compound  symmetry  system  functional  remark  workfunction [eV]
TaPbSe2  P-6m2  (11-20) surface, 3.5 Å film  DFT-PBE  -  4.45
TiSn2SSe5  Cm, No. 8  2D slab, 2-layer  DFT (LDA)  doubtful  5.80
W2MoSi6 (001)  C222, No. 21  thickness t = 6.6 Å  DFT-PBEsol  -  4.36
Nb2W3 (010)  Fmmm, No. 69  thickness t = 9.1 Å  DFT-r2SCAN  -  4.66